Calculations on Cs2InBiI6 in R3 with DFT (LDA) (remark: doubtful) yield a hole eff. mass (directional harmonic avg.) of 0.041 m_e.

With HSE06+D3(BJ), we obtain for C10H8BrN3O2 in P2_1/m, No. 11 (-2% biaxial strain in the (001) plane) (remark: doubtful) a hole eff. mass (directional harmonic avg.) of 4.303 m_e.

With mBEEF, we obtain for potassium fluorozirconate (K2ZrF6) in P-62m, No. 189 (remark: doubtful) a hole eff. mass (directional harmonic avg.) of 8.870 m_e.

Calculations on vacancy-ordered double perovskite Br6Rb2Se (-2.4% uniaxial strain along [111]) with LAK yield a hole eff. mass (directional harmonic avg.) of 1.797 m_e.